Computed values

r²SCAN gives Lu4Os7Ge6 (space group Im-3m) an ωp of 2.50 eV, an rms electron group velocity at EF of 2.08 ×10⁵ m/s, a bulk resistivity × electron mean free path of 18.9 ×10⁻¹⁶ Ω m² and a current spin polarisation P of -11 %.
r2SCAN+U predicts that SrLaMnSnO6 (space group P1) has a C44 of 85.9 GPa, a C55 of 81.7 GPa, a C66 of 62.4 GPa, a C14 of 3.2 GPa, a C15 of -10.2 GPa and a C16 of -18.7 GPa.
r2SCAN+rVV10 gives Ba4PI3 (space group Cmmm) an optical reflectivity R at 450 nm of 13 %, an optical reflectivity R at 550 nm of 11 %, an optical reflectivity R at 633 nm of 4 % and an optical reflectivity R at 650 nm of 3 %.
r²SCAN gives PbTi2O6 (space group C2/m) a valence-band hole effective mass at an angle of 7° to c of 0.90 m₀, a b-axis hole mass mh,b of 3.8 m₀ and a hole effective mass at 7 degrees from the direction perpendicular to the bc plane of 3.8 m₀.
r2SCAN+rVV10 gives Cs3K2AuSb2 (space group R-3m) an absolute value of the nuclear quadrupole coupling constant of antimony of 183 MHz and a position of the highest-frequency peak in the antimony NQR spectrum of 54.8 MHz.
r²SCAN predicts that Ti4Ir2Pt3 (space group C2/m) has a resistivity × MFP, worst axis of 23.9 ×10⁻¹⁶ Ω m² and a current spin polarisation P of -7 %.
r2SCAN shifted to the HSE06 gap gives La2NSeF (space group C2/m) a refractive index extrapolated to infinite wavelength of 2.34, an optical permittivity ε_opt of 5.49, a refractive index n (λ = 589 nm) of 2.47, a long-wavelength birefringence of 0.105, a 589 nm birefringence of 0.132 and a constringence of 13.
r²SCAN gives TiGa2Al (space group I-4m2) a C_abs/V of a small sphere in water (400–700 nm) of 8.2 μm²/μm³ and a C_abs/V of a small sphere in water (700–1350 nm) of 4.9 μm²/μm³.
r²SCAN gives Ba3In2Ga3 (space group P63/mmc) an electric field gradient (EFG) Vzz at indium nuclei of 7.53 ×10²¹ V/m², an asymmetry parameter of the electric field gradient at In of 0.00, an absolute value of the nuclear quadrupole coupling constant of indium of 141 MHz, a position of the highest-frequency peak in the indium NQR spectrum of 23.4 MHz, an electric field gradient (EFG) Vzz at gallium nuclei of 2.18 ×10²¹ V/m² and an asymmetry parameter of the electric field gradient at Ga of 0.12.
r²SCAN gives Be2Ge2AsP3 (space group C2) a C46 of 0.1 GPa.
r²SCAN predicts that VRhAs (space group P-62m) has a V/N of 14.7 Å3/atom.
r2SCAN shifted to the HSE06 gap gives KNa2ZrF8 (space group P2/m) a refractive index extrapolated to infinite wavelength of 1.44, an optical permittivity ε_opt of 2.06, a refractive index n (λ = 589 nm) of 1.46, a long-wavelength birefringence of 0.156, a 589 nm birefringence of 0.193 and a constringence of 28.
r²SCAN predicts that Cu2F3 (space group Imm2) has a Cu–F nearest-neighbor distance of 1.97 Å.
r²SCAN gives Sc3Mg2Hf2 (space group Cmmm) an electric field gradient (EFG) Vzz at magnesium nuclei of -1.12 ×10²¹ V/m², an asymmetry parameter of the electric field gradient at Mg of 0.65, an absolute value of the nuclear quadrupole coupling constant of magnesium of 5.39 MHz, a position of the highest-frequency peak in the magnesium NQR spectrum of 1.51 MHz, an electric field gradient (EFG) Vzz at hafnium nuclei of 9.06 ×10²¹ V/m² and an asymmetry parameter of the electric field gradient at Hf of 0.79.
r²SCAN gives MgZnPdF6 (space group P-31c) a Zn 3d electron count per atom (filled states) of 10, a barycentre of the filled part of the Zn 3d band referenced to the valence band edge Ev of -3.72 eV, a Pd 4d electron count per atom (filled states) of 8.3, a barycentre of the filled part of the Pd 4d band referenced to the valence band edge Ev of -1.27 eV, a F 2p electron count per atom (filled states) of 5.8 and a barycentre of the filled part of the F 2p band referenced to the valence band edge Ev of -3.54 eV.
r²SCAN gives YMg4Ag5 (space group P4/mmm) a resistivity × MFP, worst axis of 14.8 ×10⁻¹⁶ Ω m².